First-principles data

Task: estimate the PET-OMat-S (machine-learned potential) result for Fe₆PtMn (P4/mmm).
Answer: C44 105.6 GPa, Poisson's ratio (Hill) 0.309, polycrystalline longitudinal sound velocity 4.958 km s⁻¹, vt (polycrystal) 2.607 km s⁻¹ and Debye temperature from elastic constants 378.5 K

Q: What does MACE-MPA-0 (machine-learned potential) give for TiBiFe₂O₆ (R3)?
A: The C44 is 21.02 GPa.

Task: estimate the PET-MAD-S 1.6 (machine-learned potential) result for Ba₂ZrHfO₆ (P4/mmm).
Answer: C44 90.78 GPa

Q: What does PET-MAD-S 1.6 (machine-learned potential) give for InAuSb2 (P3m1)?
A: The C44 is 6.10 GPa, the Poisson's ratio (Hill) is 0.437, the polycrystalline longitudinal sound velocity is 2.868 km s⁻¹, the vt (polycrystal) is 0.961 km s⁻¹ and the Debye temperature from elastic constants is 102.7 K.

Q: What does SevenNet-l3i5+D3(BJ) (machine-learned potential) give for ScLuO₃ (P3m1) (remark: doubtful: the cell is unstable against strain in DFT)?
A: The C44 is 90.93 GPa, the Poisson's ratio (Hill) is 0.383, the polycrystalline longitudinal sound velocity is 5.401 km s⁻¹, the vt (polycrystal) is 2.352 km s⁻¹ and the Debye temperature from elastic constants is 348.1 K.

Task: estimate the DFT-PBEsol result for ZnSnN2 (R3m).
Answer: C44 50.78 GPa

Q: What does PET-OMat-S (machine-learned potential) give for YGaAl₂N₄ (P4̄2m) (constrained to the ScGaAl₂N₄ lattice)?
A: The C44 is 51.69 GPa, the Poisson's ratio (Hill) is 0.394, the polycrystalline longitudinal sound velocity is 7.443 km s⁻¹, the vt (polycrystal) is 3.112 km s⁻¹ and the Debye temperature from elastic constants is 458.9 K.

Q: What does PET-OMat-S (machine-learned potential) give for Pt₂LaZn (P4/mmm)?
A: The C44 is 24.96 GPa and the Poisson's ratio (Hill) is 0.397.